At the r2SCAN meta-GGA level, the (100) surface of Pd4PtNb (Cmmm, #65) (5.9 Å thick layer) shows a surface energy per unit area of 2.07 J m⁻². At the PET-MAD-S 1.6 (machine-learned potential) level, a neutral Nb-on-Ir antisite (Nb_Ir) in Ir2Nb5Ta (P-4m2, #115) (32-site supercell, all Δμ = 0 relative to the elemental phases) shows an E_f of 1.83 eV.